{"formula": "monoclinic NbTa6", "sg": "#12", "xc": "DFT-r2SCAN", "lattice parameter a [Å]": 10.45, "length of lattice vector b [Å]": 3.296, "lattice constant c [Å]": 7.410, "theoretical density [g cm⁻³]": 15.50, "mean nearest-neighbor separation [Å]": 2.846, "β (conventional cell) [°]": 98.27}